{"formula": "iridium", "sg": "#225", "case": "interstitial carbon paired with off-centre substitutional fluorine on the iridium site, supercell: 108 sites, separation: 1.36 Å, shared host neighbors: 4, Ir neighbors: 4 for C, 12 for F", "xc": "DFT-r2SCAN", "off-centre shift of fluorine relative to its lattice site [Å]": 0.17}